| formula | method | remark | log10(kf/s⁻¹) at 200 °C | log10(kf/s⁻¹) at 300 °C | log10(kf/s⁻¹) at 400 °C | log10(k_rev/s⁻¹) at 300 °C, per site at unit coverages |
|---|---|---|---|---|---|---|
| breakdown of CH2OH already adsorbed on platinum (111) into CH2* and OH* | harmonic transition-state theory on rev-vdW-DF2 | this method missed its lab check on barriers | -0.5 | 2.0 | 3.7 | 7.5 |